DFT results

| Formula | Space group | System | Functional | Remark | Relaxation volume in charge state 0 [Å3] | dE_f/dε for biaxial strain in the (001) plane, tension positive, q = 0 [meV/%] | Lowest slope of formation energy vs. tensile strain among defect orientations, uniaxial stress along [100], charge 0 [meV/%] | Strain derivative of the defect formation energy for uniaxial stress along [100] (tensile strain positive), charge state 0, maximum over defect orientations [meV/%] |
|---|---|---|---|---|---|---|---|---|
| 4H-silicon carbide | P6_3mc | F_C–B_C pair, in its lowest form at each charge | HSE06 | not checked against measurements | 8.8 | -165 | -150 | 86 |